At the ωB97M-V/C-PCM//B3LYP-D4 level, the aqueous cleavage of the Si-O bond of SiH2(OH)-OSiH3 (a cluster model of hydrogen silsesquioxane) by acid hydrolysis with H3O⁺ (3 further explicit waters, etchant at 1 mol/L, associative path) (remark: this method missed its lab check; probably too high, as the hydronium must stay beside the bond) shows a G(reactant complex) − G(separated reactants) at 25 °C of 37.5 kJ mol⁻¹, a ΔG(separated reactants → intermediate adduct) at 25 °C of 77.0 kJ mol⁻¹ and a free energy of the product complex with respect to the isolated reactants at 25 °C of 59.6 kJ mol⁻¹. According to ωB97M-V/SMD//B3LYP-D4, the aqueous cleavage of the In-O bond of [In(OH)3-OSi(OH)3]⁻ (a cluster model of a silicate of In) by water (3 further explicit waters, in pure water, hydrolysis) (remark: this method missed its lab check; includes the metal's uptake of water; the metal may hold too few waters; forms with a further bridge, which can be much lower, were left out) has a G(reactant complex) − G(separated reactants) at 25 °C of -1.5 kJ mol⁻¹, a G(TS) − ΣG(isolated reactants) for In–O bond cleavage at 25 °C of 21.9 kJ mol⁻¹ and a free energy of the product complex with respect to the isolated reactants at 25 °C of 10.0 kJ mol⁻¹. According to LC-ωPBE-D3(BJ)/SMD//B3LYP-D4, the aqueous Ti(OH)<sub>2</sub>F-OTi(OH)<sub>3</sub> + HCl reaction (Ti–O cleavage, TiO<sub>2</sub> cluster model) (3 further explicit waters, etchant at 1 mol/L, its parts already together, a path on which the metal first binds the new group) (remark: this method missed its lab check; includes the metal's uptake of water; the metal may hold too few waters; forms with a further bridge, which can be much lower, were left out) has a G(reactant complex) − G(separated reactants) at 25 °C of -18.2 kJ mol⁻¹, a ΔG<sub>TS1</sub> relative to the sum of the isolated reactants (Ti–Cl bond making, T = 25 °C) of 10.8 kJ mol⁻¹, a ΔG of the first intermediate (bond unbroken, new non-aqua ligand on the metal) vs. separated reactants at 25 °C of -17.5 kJ mol⁻¹, a G(TS2) − G(separated reactants) for H transfer at 25 °C of -1.8 kJ mol⁻¹, a second-intermediate free energy referenced to the free reactants (bond not yet broken, entering group other than water bonded to the metal, 25 °C) of -4.8 kJ mol⁻¹ and a G(TS3, Ti-O breaking) − ΣG(isolated reactants) at 25 °C of 3.3 kJ mol⁻¹. According to r2SCAN-D4/SMD//B3LYP-D4, the Si(NHSiH<sub>3</sub>)<sub>2</sub>(OH)-OSiH<sub>3</sub> + HF<sub>2</sub>⁻ reaction in water (Si–O cleavage, silicon oxynitride cluster model) (3 further explicit waters, etchant at 1 mol/L, associative path) (remark: this method missed its lab check) has a G(reactant complex) − G(separated reactants) at 25 °C of 13.7 kJ mol⁻¹, a ΔG<sub>TS1</sub> relative to the sum of the isolated reactants (Si–F bond making, T = 25 °C) of 40.6 kJ mol⁻¹, a ΔG(separated reactants → intermediate adduct) at 25 °C of 21.3 kJ mol⁻¹, a G(TS2) − G(separated reactants) for Si–O bond breaking with H transfer at 25 °C of 37.7 kJ mol⁻¹ and a free energy of the product complex with respect to the isolated reactants at 25 °C of 0.8 kJ mol⁻¹. According to ωB97M-V/SMD//B3LYP-D4, the aqueous cleavage of the Si-O bond of C8H24O4Si4 (SMILES C[Si]1(C)O[Si](C)(C)O[Si:1](C)(C)[O:2][Si](C)(C)O1, between its mapped atoms) by acid hydrolysis with H3O⁺ (3 further explicit waters, etchant at 1 mol/L, associative path) (remark: this method missed its lab check; probably too high, as the hydronium must stay beside the bond) has a G(reactant complex) − G(separated reactants) at 25 °C of 26.2 kJ mol⁻¹, a ΔG(separated reactants → intermediate adduct) at 25 °C of 87.2 kJ mol⁻¹, a G(TS2) − G(separated reactants) for Si–O bond breaking with H transfer at 25 °C of 95.4 kJ mol⁻¹ and a free energy of the product complex with respect to the isolated reactants at 25 °C of 45.1 kJ mol⁻¹. According to LC-ωPBE-D3(BJ)/SMD//B3LYP-D4, the aqueous GeH<sub>2</sub>(SiH<sub>3</sub>)-SiH<sub>3</sub> + H<sub>3</sub>PO<sub>4</sub> reaction (Ge–Si cleavage, SiGe cluster model) (3 further explicit waters, etchant at 1 mol/L, direct path with no adduct) (remark: this method missed its lab check) has a G(reactant complex) − G(separated reactants) at 25 °C of 29.8 kJ mol⁻¹, a relative Gibbs energy of the TS at 25 °C (Ge-O formation, Ge-Si cleavage and 3 H transfers, separated reactants = 0) of 191.2 kJ mol⁻¹ and a free energy of the product complex with respect to the isolated reactants at 25 °C of 20.1 kJ mol⁻¹. At the PBE0-D3(BJ)/SMD//B3LYP-D4 level, the aqueous cleavage of the Si-Si bond of SiF-Si at a corner of a ten-atom cage cut from silicon and capped with H, as on a (111) face (a cluster model of silicon) by F⁻ (3 further explicit waters, etchant at 1 mol/L, associative path) (remark: this method missed its lab check) shows a G(reactant complex) − G(separated reactants) at 25 °C of 35.9 kJ mol⁻¹, a Gibbs energy change from the separated reactants to the first intermediate (adduct) at 25 °C of 30.7 kJ mol⁻¹, a Gibbs free energy change at 25 °C from the separated reactants to the second intermediate, with the bond broken and a new group bonded to the central atom of 67.5 kJ mol⁻¹, a free-energy change for forming the third intermediate (cleaved bond, new group at the reaction centre) from the separated reactants at 25 °C of 77.9 kJ mol⁻¹, a ΔG(TS4) vs. separated reactants (H transfer, 25 °C) of 75.6 kJ mol⁻¹ and a free energy of the product complex with respect to the isolated reactants at 25 °C of -38.3 kJ mol⁻¹. At the ωB97M-V/SMD//B3LYP-D4 level, rupture of the Mo–O linkage of MoO<sub>2</sub>(OH)-OMoO<sub>2</sub>OH (a molecular model of MoO<sub>3</sub>) in water on attack by HO<sub>2</sub>⁻ (whose O–O linkage stays intact) (3 further explicit waters, etchant at 1 mol/L, a path on which the metal first binds the new group) (remark: this method missed its lab check; includes the metal's uptake of water; the metal may hold too few waters; forms with a further bridge, which can be much lower, were left out) shows a G(reactant complex) − G(separated reactants) at 25 °C of -78.8 kJ mol⁻¹, a ΔG of the first intermediate (bond unbroken, new non-aqua ligand on the metal) vs. separated reactants at 25 °C of -73.7 kJ mol⁻¹, a G(TS2) − G(separated reactants) for H transfer at 25 °C of -55.6 kJ mol⁻¹, a second-intermediate free energy referenced to the free reactants (bond not yet broken, entering group other than water bonded to the metal, 25 °C) of -98.5 kJ mol⁻¹ and a free energy of the product complex with respect to the isolated reactants at 25 °C of -71.8 kJ mol⁻¹. At the r2SCAN-D4/SMD//B3LYP-D4 level, rupture of the Si–O linkage of Si(OSiH<sub>3</sub>)<sub>2</sub>(OH)-OSiH<sub>3</sub> (a molecular model of SiO<sub>2</sub>) on attack by HF together with CH3COOH in water (3 further explicit waters, etchant at 1 mol/L, its parts already together, associative path) (remark: this method missed its lab check) shows a G(reactant complex) − G(separated reactants) at 25 °C of 14.7 kJ mol⁻¹, an activation free energy ΔG‡ from the isolated reactants to TS1 at 25 °C (H transfer with formation of the Si-F bond) of 42.5 kJ mol⁻¹, a Gibbs energy change from the separated reactants to the first intermediate (adduct) at 25 °C of 31.4 kJ mol⁻¹, a Gibbs free energy change from the separated reactants to the second intermediate, an adduct, at 25 °C of 40.5 kJ mol⁻¹ and a free energy of the product complex with respect to the isolated reactants at 25 °C of 17.1 kJ mol⁻¹. At the r2SCAN-D4/SMD//B3LYP-D4 level, zinc–oxygen bond breaking in Zn(OH)(H<sub>2</sub>O)<sub>2</sub>–OIn(OH)<sub>2</sub>(H<sub>2</sub>O) on reaction with HF in water (cluster model of an oxide of indium, gallium, zinc or tin, for example IGZO or ITO) (3 further explicit waters, etchant at 1 mol/L, a path on which the metal first binds the new group) (remark: this method missed its lab check; includes the metal's uptake of water; the metal may hold too few waters; forms with a further bridge, which can be much lower, were left out) shows a G(reactant complex) − G(separated reactants) at 25 °C of -27.1 kJ mol⁻¹, a ΔG<sub>TS1</sub> relative to the sum of the isolated reactants (Zn–F bond making, T = 25 °C) of -20.1 kJ mol⁻¹, a ΔG(separated reactants → intermediate) at 25 °C, with the bond still intact and a new ligand other than water on the metal of -46.1 kJ mol⁻¹, a Gibbs energy of the Zn–O cleavage transition state (TS2) at 25 °C measured from the reactants at infinite separation of -11.5 kJ mol⁻¹ and a free energy of the product complex with respect to the isolated reactants at 25 °C of -22.0 kJ mol⁻¹. According to ωB97M-V/SMD//B3LYP-D4, Sn–O bond cleavage in Sn(OH)<sub>3</sub>-OSn(OH)<sub>3</sub> (SnO<sub>2</sub> cluster model) by acetic acid in aqueous solution (3 further explicit waters, etchant at 1 mol/L, a path on which the metal first binds the new group) (remark: this method missed its lab check; includes the metal's uptake of water; the metal may hold too few waters; forms with a further bridge, which can be much lower, were left out) has a G(reactant complex) − G(separated reactants) at 25 °C of -47.0 kJ mol⁻¹, a ΔG<sub>TS1</sub> relative to the sum of the isolated reactants (Sn–O bond making, T = 25 °C) of -35.2 kJ mol⁻¹, a ΔG(separated reactants → intermediate) at 25 °C, with the bond still intact and a new ligand other than water on the metal of -90.2 kJ mol⁻¹, a Gibbs energy of the second transition state relative to the separated reactants (Sn-O forms and Sn-O breaks, 25 °C) of -40.8 kJ/mol and a free energy of the product complex with respect to the isolated reactants at 25 °C of -66.2 kJ mol⁻¹. At the PBE0-D3(BJ)/SMD//B3LYP-D4 level, Ge–Ge bond oxidation in GeH<sub>2</sub>(GeH<sub>3</sub>)-GeH<sub>3</sub> (a germanium cluster model) by H<sub>2</sub>SO<sub>5</sub> in aqueous solution (3 further explicit waters, etchant at 1 mol/L, its parts already together, one-step oxidation) (remark: this method missed its lab check) shows a G(reactant complex) − G(separated reactants) at 25 °C of 27.5 kJ mol⁻¹, a Gibbs energy of the transition state relative to the separated reactants (2 Ge-O bonds form, Ge-Ge breaks and O-O breaks, 25 °C) of 118.2 kJ/mol and a free energy of the product complex with respect to the isolated reactants at 25 °C of -341.4 kJ mol⁻¹. According to ωB97M-V/SMD//B3LYP-D4, the aqueous cleavage of the Si-C bond of Si(OH)3-CH2SiH3 (a cluster model of SiC or SiCO) by F⁻ with NH4⁺ (3 further explicit waters, etchant at 1 mol/L, its parts already together, associative path) (remark: this method missed its lab check) has a G(reactant complex) − G(separated reactants) at 25 °C of 15.4 kJ mol⁻¹, a ΔG<sub>TS1</sub> relative to the sum of the isolated reactants (Si–F bond making, T = 25 °C) of 49.9 kJ mol⁻¹, a ΔG(separated reactants → intermediate adduct) at 25 °C of 34.7 kJ mol⁻¹, a ΔG of TS2 vs. separated reactants (Si–C cleavage + H transfer, 25 °C) of 137.0 kJ mol⁻¹ and a free energy of the product complex with respect to the isolated reactants at 25 °C of -59.3 kJ mol⁻¹. At the ωB97M-V/C-PCM//B3LYP-D4 level, the aqueous oxidation of the Si-Si bond of SiH2(SiH3)-SiH3 (a cluster model of silicon) by H2O2 with NH3 (3 further explicit waters, etchant at 1 mol/L, its parts already together, multistep oxidation) (remark: this method missed its lab check) shows a G(reactant complex) − G(separated reactants) at 25 °C of 37.3 kJ mol⁻¹, an activation free energy ΔG‡ from the isolated reactants to TS1 at 25 °C (H transfer with formation of the Si-O bond) of 68.1 kJ mol⁻¹, a ΔG(separated reactants → intermediate adduct) at 25 °C of 61.8 kJ mol⁻¹, a free energy of the second transition state (formation of the Si-O bond with cleavage of the Si-Si and O-O bonds) with respect to the isolated reactants at 25 °C of 90.6 kJ mol⁻¹ and a free energy of the product complex with respect to the isolated reactants at 25 °C of -459.5 kJ mol⁻¹. At the ωB97M-V/SMD//B3LYP-D4 level, the splitting of the germanium–hydrogen bond of Ge(SiH<sub>3</sub>)<sub>2</sub>(OH)–H (a cluster mimicking SiGe) by HF dissolved in water (3 further explicit waters, etchant at 1 mol/L, associative path) (remark: this method missed its lab check) shows a G(reactant complex) − G(separated reactants) at 25 °C of 17.9 kJ mol⁻¹, a G(TS1) − ΣG(isolated reactants) at 25 °C (Ge–F bond formation and 4 H transfers) of 63.2 kJ mol⁻¹, a ΔG(separated reactants → intermediate adduct) at 25 °C of 4.9 kJ mol⁻¹, a ΔG(TS2) vs. separated reactants (Ge-H breaks, 4 H transfers, 25 °C) of 125.9 kJ mol⁻¹ and a free energy of the product complex with respect to the isolated reactants at 25 °C of -4.8 kJ mol⁻¹. According to PBE0-D3(BJ)/SMD//B3LYP-D4, aqueous-phase scission of the silicon–germanium bond in Si(GeH<sub>3</sub>)(OH)<sub>2</sub>-GeH<sub>3</sub> (a molecular model for SiGe) by the NH<sub>2</sub>O⁻ ion (3 further explicit waters, etchant at 1 mol/L, associative path) (remark: this method missed its lab check) has a G(reactant complex) − G(separated reactants) at 25 °C of -29.8 kJ mol⁻¹, an activation free energy ΔG‡ from the isolated reactants to TS1 at 25 °C (H transfer with formation of the Si-O bond) of 14.9 kJ mol⁻¹, a Gibbs energy change from the separated reactants to the first intermediate (adduct) at 25 °C of -9.9 kJ mol⁻¹, a Gibbs energy of the Si–Ge cleavage transition state (TS2) at 25 °C measured from the reactants at infinite separation of -1.9 kJ mol⁻¹, a Gibbs free energy change at 25 °C from the separated reactants to the second intermediate, with the bond broken and a new group bonded to the central atom of -32.1 kJ mol⁻¹ and a ΔG(separated reactants → H-transfer TS3) at 25 °C of -23.8 kJ mol⁻¹.